Computed values

Q: What does transition-state theory on ωB97M-V//r2SCAN+rVV10 give for the reaction C8H18O3P* + H2 → OctPO3H2 + H* at a full inhibitor layer of octylphosphonic acid (bound by OctPO3H2 + OH* → PC8H18O3* + H2O; 4.1 per nm²) on a-SiO<sub>2</sub> with an OH site density of 4.1 sites/nm² (1.45 nm² cell, gas at 10 Pa) (remark: r2SCAN+rVV10 missed its lab check on layers' densities and losses; one patch of a glass that a learned potential made; the loss may only thin the layer; the reference surface relaxed to a lower form; the slab has a lower form)?
A: The log10 of the net rate per site in s⁻¹ at 150 °C, ignoring competing reactions is -18.6, the log10 of the net rate per site in s⁻¹ at 250 °C, ignoring competing reactions is -14.4, the log10 of the net rate per site in s⁻¹ at 350 °C, ignoring competing reactions is -11.6 and the log10 of the net rate per site in s⁻¹ at 450 °C, ignoring competing reactions is -9.6.

Q: What does transition-state theory on optB88-vdW//r2SCAN+rVV10 give for the reaction Co(C5H5)* + H2 → CoH(C5H5)* + H* (with that H on an atom that held the fragment) on TiN(111), with a full layer of O in the places of the next N, and H on one O in three, carrying the product of O-H* + CoCp2 → O-Co(C5H5)* + CpH (0.93 nm² cell, gas at 10 Pa) (remark: not checked against measurements; the precursor's own reaction is doubtful; the product can fall back, so it assumes a further step that takes 1 s; the reference surface isn't in its lowest form; with estimated vibrations)?
A: The log10 of the net rate per site in s⁻¹ at 150 °C, ignoring competing reactions is -15.8, the log10 of the net rate per site in s⁻¹ at 250 °C, ignoring competing reactions is -15.1, the log10 of the net rate per site in s⁻¹ at 350 °C, ignoring competing reactions is -14.7 and the log10 of the net rate per site in s⁻¹ at 450 °C, ignoring competing reactions is -14.3.

Q: What does transition-state theory on rev-vdW-DF2//r2SCAN+rVV10 give for the reaction Ru(acac)2(CO)2 → Ru(acac)(CO)2* + acac* (Ru(acac)2(CO)2 = bis(acetylacetonato)dicarbonylruthenium) on bare Co(0001) surface (1.47 nm² cell, gas at 10 Pa) (remark: this method missed its lab check on sticking probabilities; a higher saddle may lie on the way; crowded by its periodic images; the adsorbed molecule has a nearly broken bond)?
A: The log10 of the net rate per site in s⁻¹ at 150 °C, ignoring competing reactions is 3.8, the log10 of the net rate per site in s⁻¹ at 250 °C, ignoring competing reactions is 4.1, the log10 of the net rate per site in s⁻¹ at 350 °C, ignoring competing reactions is 3.6 and the log10 of the net rate per site in s⁻¹ at 450 °C, ignoring competing reactions is 1.0.

Q: What does transition-state theory on rev-vdW-DF2//r2SCAN+rVV10 give for the reaction Ru(EtCp)2 → Ru(EtCp)* + EtCp* (Ru(EtCp)2 = bis(ethylcyclopentadienyl)ruthenium) at a full inhibitor layer of imidazole (bound by imidazole → C3H3N2* + ½ H2; 6.1 per nm²) on bare Cu(111) (1.48 nm² cell, gas at 10 Pa) (remark: not checked against measurements; a surface atom is drawn up, over an unknown barrier; from a constrained structure, not a true saddle; the final products' energy is unknown; with estimated vibrations)?
A: The log10 of the net rate per site in s⁻¹ at 150 °C, ignoring competing reactions is -46.1, the log10 of the net rate per site in s⁻¹ at 250 °C, ignoring competing reactions is -37.4 and the log10 of the net rate per site in s⁻¹ at 350 °C, ignoring competing reactions is -31.4.

Q: What does transition-state theory on HSE06-D3(BJ)//r2SCAN+rVV10 give for the reaction Ru(tmm)(CO)3 → Ru(tmm)(CO)2* + CO (Ru(tmm)(CO)3 = tricarbonyl(trimethylenemethane)ruthenium) on amorphous HfO<sub>2</sub> with a surface F density of 6.7 nm⁻² (1.19 nm² cell, gas at 10 Pa) (remark: r2SCAN+rVV10 missed its lab check on sticking probabilities; one patch of a glass that a learned potential made; the slab has a lower form)?
A: The log10 of the net rate per site in s⁻¹ at 150 °C, ignoring competing reactions is -11.1, the log10 of the net rate per site in s⁻¹ at 250 °C, ignoring competing reactions is -9.2, the log10 of the net rate per site in s⁻¹ at 350 °C, ignoring competing reactions is -7.8 and the log10 of the net rate per site in s⁻¹ at 450 °C, ignoring competing reactions is -6.9.

Task: estimate the transition-state theory on rev-vdW-DF2//r2SCAN+rVV10 result for the reaction Cl* + Si3H8 → H* + SiH(SiH3)2Cl on Si<sub>0.5</sub>Ge<sub>0.5</sub>(100)-(2×1):Cl (1 Cl per dimer atom) (1.22 nm² cell, gas at 10 Pa) (remark: this method missed its lab check on sticking probabilities; one random arrangement of the alloy).
Answer: log10 of the net rate per site in s⁻¹ at 150 °C, ignoring competing reactions -14.2, log10 of the net rate per site in s⁻¹ at 250 °C, ignoring competing reactions -11.8, log10 of the net rate per site in s⁻¹ at 350 °C, ignoring competing reactions -10.0 and log10 of the net rate per site in s⁻¹ at 450 °C, ignoring competing reactions -8.8

Q: What does transition-state theory on r2SCAN+rVV10 give for the reaction MoCl3(μ-O)* + H2 → MoHCl2(μ-O)* + HCl on Si(100)-(2×1), with one H on each dimer atom, carrying the product of MoOCl4 → MoOCl3* + Cl* (opening one of the surface's Si-Si bonds) (1.18 nm² cell, gas at 10 Pa) (remark: not checked against measurements; a lower path may exist; other bonds change too; the precursor's own reaction is doubtful)?
A: The log10 of the net rate per site in s⁻¹ at 150 °C, ignoring competing reactions is -8.4, the log10 of the net rate per site in s⁻¹ at 250 °C, ignoring competing reactions is -6.4, the log10 of the net rate per site in s⁻¹ at 350 °C, ignoring competing reactions is -5.0 and the log10 of the net rate per site in s⁻¹ at 450 °C, ignoring competing reactions is -3.9.

Task: estimate the transition-state theory on r2SCAN+rVV10 result for the reaction Al(iBu)3 → Al(iBu)2* + iBu* (Al(iBu)3 = triisobutylaluminium) at a full inhibitor layer of butanethiol (bound by BuSH → C4H9S* + ½ H2; 5.7 per nm²) on bare Ru(0001) (1.57 nm² cell, gas at 10 Pa) (remark: not checked against measurements; a surface atom is drawn up, over an unknown barrier; from a constrained structure, not a true saddle; the final products' energy is unknown; the top may be a constrained point on the way into the layer; with estimated vibrations).
Answer: log10 of the net rate per site in s⁻¹ at 150 °C, ignoring competing reactions -83.5, log10 of the net rate per site in s⁻¹ at 250 °C, ignoring competing reactions -68.0 and log10 of the net rate per site in s⁻¹ at 350 °C, ignoring competing reactions -57.5